Si (Fd-3m) with Sb on 0.781% of the Si sites (3.9×10²⁰ cm⁻³), periodic array of neutral dopants, at the undoped r2SCAN lattice by r2SCAN => mean linear lattice strain if the cell were freed 0.122 %, linear lattice strain per dopant density 3.16 Å³
P42/mnm SnO₂ with [Hf_Sn] = 1.7×10²¹ cm⁻³ (6.25% of Sn sites), regularly spaced neutral dopants, constrained to the pristine r2SCAN cell by r2SCAN (remark: not checked against measurements) => mean linear lattice strain if the cell were freed 0.060 %, lattice strain along c if the cell were freed 0.019 %, lattice strain perpendicular to c if the cell were freed 0.080 %, linear lattice strain per dopant density 0.35 Å³, calculated change in the band gap from the dopants' lattice strain alone -0.019 eV
GaN (P63mc) at a doping level of 1.2×10²¹ cm⁻³ (2.78% substitution of N by O), regularly spaced neutral dopants, constrained to the pristine r2SCAN cell by r2SCAN (remark: not checked against measurements) => mean linear lattice strain if the cell were freed 0.207 %, lattice strain along c if the cell were freed 0.268 %, lattice strain perpendicular to c if the cell were freed 0.176 %, linear lattice strain per dopant density 1.69 Å³, calculated change in the band gap from the dopants' lattice strain alone -0.045 eV